## Nb3Mo gate on amorphous ZrO2
r2SCAN results
remark: a learned potential made the glass; this method failed a lab check: effective work function on HfO₂
eWF: 3.941 eV

## crystalline Zr3NbC4 on amorphous Al2O3 with 4.5 O/nm² between them
r2SCAN results
remark: a learned potential made the glass; this method failed its lab check
eWF: 3.726 eV